First-principles data

crystal  space group  case  method  remark  result
wurtzite AlN  P63mc  Be on Al's site next to a vacancy of N, charge -1, spin 1/2, about Cs symmetry, nucleus: N with 4 Al at 1.86 to 1.94 Å, 4.78 Å from the atom with the most spin, mean of 2 alike  PBEsol on HSE06 geometries  -  isotropic hyperfine parameter A_iso of ¹⁴N 22.7 MHz; dipolar hyperfine coupling T of ¹⁴N (A∥ = A_iso + 2T) 1.79 MHz; integrated spin magnetization in the atom's Voronoi volume 0.048 electrons
wurtzite GaN  P63mc  Li on Ga's site next to Si on Ga's site, charge +1, spin 1, about C1 symmetry, nucleus: N with 3 Ga at 1.94 to 1.95 Å and 1 Li at 2.31 Å, with the most spin, mean of 2 alike  HSE06 hybrid DFT  -  isotropic hyperfine parameter A_iso of ¹⁴N 13.2 MHz; dipolar hyperfine coupling T of ¹⁴N (A∥ = A_iso + 2T) 17.7 MHz; ¹⁴N NQCC 4.31 MHz; quadrupole asymmetry parameter 0.02; integrated spin magnetization in the atom's Voronoi volume 0.762 electrons; Ns↑ − Ns↓ in the atom's PAW sphere 0.019 electrons
beta-silicon nitride  -  magnesium-carbon pair (MgSi–CSi), charge -1, spin 1/2, about C1 symmetry, nucleus: N with 2 Si at 1.70 Å, with the most spin  DD-PBE0 on HSE06 geometries  -  isotropic hyperfine parameter A_iso of ¹⁴N 27.9 MHz; dipolar hyperfine coupling T of ¹⁴N (A∥ = A_iso + 2T) 32.0 MHz; ¹⁴N NQCC 4.23 MHz; integrated spin magnetization in the atom's Voronoi volume 0.653 electrons
BN  F-43m  Cu on B's site, charge +1, spin 3/2, about Td symmetry, nucleus: N with 4 B at 1.55 to 1.57 Å, 3.97 Å from the atom with the most spin, mean of 12 alike  DD-PBE0 on HSE06 geometries  -  isotropic hyperfine parameter A_iso of ¹⁴N 1.65 MHz; dipolar hyperfine coupling T of ¹⁴N (A∥ = A_iso + 2T) 0.80 MHz; ¹⁴N NQCC 0.23 MHz; integrated spin magnetization in the atom's Voronoi volume 0.035 electrons
sinoite (disilicon dinitride oxide)  -  phosphorus-carbon pair (PSi–CN), charge -1, spin 1/2, about C1 symmetry, nucleus: N with 2 Si at 1.68 to 1.70 Å and 1 P at 1.86 Å, 1.86 Å from the atom with the most spin  HSE06 hybrid DFT  this charge is never the stable one  isotropic hyperfine parameter A_iso of ¹⁴N 81.3 MHz; dipolar hyperfine coupling T of ¹⁴N (A∥ = A_iso + 2T) 8.81 MHz; ¹⁴N NQCC -2.34 MHz; quadrupole asymmetry parameter 0.49; integrated spin magnetization in the atom's Voronoi volume 0.197 electrons; Ns↑ − Ns↓ in the atom's PAW sphere 0.027 electrons